Calculated properties

SiH4(ads) → SiH3(ads) + H(ads) on NbSi2(10-12) (Si termination, Nb precoverage 16.9 nm⁻²), lateral cell area: 1.53 nm² by rev-vdW-DF2 (remark: this method missed its lab check on clean surfaces' barriers; the surface itself rearranges; the layer rearranges into a lower form than its reference; an adsorbed state may be short-lived; counts from the reactant's rearranged layer; the layer is metastable) → activation barrier for the back reaction starting from separately adsorbed products 0.76 eV